DFT results

Crystal  System  Method  Remark  +1/0 transition energy with respect to the valence-band top of monoclinic HfO$_2$ [eV]  0/-1 transition energy with respect to the valence-band top of monoclinic HfO$_2$ [eV]  -1/-2 transition energy with respect to the valence-band top of monoclinic HfO$_2$ [eV]
an O vacancy with added 2 F near the interface of monoclinic HfO2(001) on amorphous SiO2  5.9 Å into the monoclinic HfO2 from interface 1  HSE06  one site in one model; its depth differs with its charge; this method missed its lab check  1.38  5.60  5.65